Ti2Al5 intermetallic in C2/m, (1 0 0) slab, d_slab = 11.3 Å by EAM (force field) -> surface energy 1.3 J/m^2